Formula, Space group, Theory, Optical dielectric constant calculated with r2SCAN
ordered Mg0.75Hg0.25Te, "P-43m, no. 215", DFT-r2SCAN, 6.29
Ag2GeSe2S, "Cmc2_1, no. 36", DFT-r2SCAN, 8.58